Calculated properties

DFT-PBE run on C, isolated sheet, uniaxial strain εxx = +3%, x ∥ shortest lattice vector finished: energy relative to the unstrained cell = 22.39 meV/atom, uniaxial stress, positive in tension = 9.572 N/m
DFT (r2SCAN) run on Ga2AlAs2Sb (space group P3m1), +1% uniaxial strain along [11-20] finished: energy relative to the unstrained cell = 0.820 meV/atom, uniaxial stress, positive in tension = 1.051 GPa
DFT (r2SCAN) run on Cd2STe (space group Cm), (010) in-plane biaxial strain of +3%, no out-of-plane cell relaxation (remark: doubtful) finished: energy relative to the unstrained cell = 15.99 meV/atom
GFN1-xTB (tight binding) run on Ge3Si (space group C2/m), uniaxial strain ε = +2% along [001] finished: energy relative to the unstrained cell = 2.883 meV/atom, uniaxial stress, positive in tension = 1.928 GPa
MACE-MPA-0 (machine-learned potential) run on Ti3Sn (space group Cmcm), +1% biaxial strain in the (010) plane finished: energy relative to the unstrained cell = 0.843 meV/atom, mean in-plane stress, positive in tension = 0.680 GPa
Tersoff (force field) run on SiGe (space group Cc), -3% biaxial strain in the (010) plane, other dimensions held finished: energy relative to the unstrained cell = 27.50 meV/atom, mean in-plane stress, positive in tension = -7.344 GPa
DFT (LDA) run on Cd2ZnCl6, isolated sheet, in-plane strain: +3.6%, biaxial finished: energy relative to the unstrained cell = 13.35 meV/atom, mean in-plane stress, positive in tension = 1.685 N/m
DFT-PBE run on PdRuFe4 (space group Cmme), +2.4% isotropic strain within the (001) plane (remark: doubtful) finished: energy relative to the unstrained cell = 14.29 meV/atom
PET-OMat-S (machine-learned potential) run on MnFeGaAs (space group P2_1), (010) in-plane biaxial strain of +2.25%, no out-of-plane cell relaxation finished: energy relative to the unstrained cell = 10.54 meV/atom, mean in-plane stress, positive in tension = 5.575 GPa
DFT-PBE run on W2S3Se, isolated sheet, uniaxial strain εxx = +4%, x ∥ shortest lattice vector finished: energy relative to the unstrained cell = 17.26 meV/atom, uniaxial stress, positive in tension = 4.499 N/m
rigid-ion Morse (force field) run on GeSiO4 (space group Cmmm), -1% isotropic strain within the (100) plane finished: energy relative to the unstrained cell = 3.244 meV/atom, mean in-plane stress, positive in tension = -5.944 GPa
PET-OMat-S (machine-learned potential) run on ZrTiSi4 (space group F222), shear strain of +1.12% between the [010] and [100] directions finished: energy relative to the unstrained cell = 0.571 meV/atom, shear stress = 1.003 GPa
rigid-ion Morse (force field) run on MgCoGeO4 (space group Imma), (010) in-plane biaxial strain of +1%, no out-of-plane cell relaxation finished: energy relative to the unstrained cell = 2.483 meV/atom, mean in-plane stress, positive in tension = 3.689 GPa
MACE-MPA-0+D3(BJ) (machine-learned potential) run on Ga6Al2NP7 (space group Pm), +1.6% isotropic strain within the (100) plane finished: energy relative to the unstrained cell = 4.847 meV/atom, mean in-plane stress, positive in tension = 2.528 GPa
GFN1-xTB (tight binding) run on GeSi2N4 (space group Pm), uniaxial strain ε = +1.5% along [010] finished: energy relative to the unstrained cell = 2.398 meV/atom, uniaxial stress, positive in tension = 4.388 GPa
PBE+D3(BJ) run on In3GaSe3S (space group P3m1), (0001) in-plane biaxial strain of +2.4%, no out-of-plane cell relaxation finished: energy relative to the unstrained cell = 8.797 meV/atom, mean in-plane stress, positive in tension = 2.027 GPa
DFT-PBEsol run on Cd3SiO5 (space group P4/nmm), (001) in-plane biaxial strain of +1%, no out-of-plane cell relaxation finished: energy relative to the unstrained cell = 1.905 meV/atom, mean in-plane stress, positive in tension = 2.652 GPa
PBEsol+D3 run on LiSbS2 (space group R-3m), +1% uniaxial strain along [11-20] finished: energy relative to the unstrained cell = 0.569 meV/atom, uniaxial stress, positive in tension = 0.916 GPa
Stillinger-Weber (force field) run on Cd2ZnSe3 (space group I-4m2), +1% biaxial strain in the (001) plane finished: energy relative to the unstrained cell = 1.590 meV/atom, mean in-plane stress, positive in tension = 0.972 GPa
DFT (LDA) run on ZrSi2O6 (space group C222), (001) in-plane biaxial strain of +2.4%, no out-of-plane cell relaxation finished: energy relative to the unstrained cell = 12.15 meV/atom, mean in-plane stress, positive in tension = 5.012 GPa
DFT-PBE run on ZnGePAs (space group I2_12_12_1), uniaxial strain ε = -2% along [010] finished: energy relative to the unstrained cell = 2.172 meV/atom, uniaxial stress, positive in tension = -1.529 GPa
DFT (LDA) run on cubic AgTaO3, (001) in-plane biaxial strain of -3%, no out-of-plane cell relaxation finished: energy relative to the unstrained cell = 45.92 meV/atom, mean in-plane stress, positive in tension = -22.34 GPa
MS2 run on CaMg2Sb2 (space group P-3m1), +0.75% biaxial strain in the (0001) plane finished: energy relative to the unstrained cell = 0.867 meV/atom, mean in-plane stress, positive in tension = 0.687 GPa
DFT-PBE run on YCd4PO4 (space group P4/mmm), +2.4% isotropic strain within the (001) plane finished: energy relative to the unstrained cell = 11.33 meV/atom, mean in-plane stress, positive in tension = 4.252 GPa